Simulation summary

1. Hf3Ti3Mo2WCu3 in Imm2: SOGGA volume per atom 15.7 Å³ per atom
2. CaSn2Sb in P4/mmm: HSE06 (remark: without LO-TO splitting) highest optical phonon frequency at Γ 184 cm⁻¹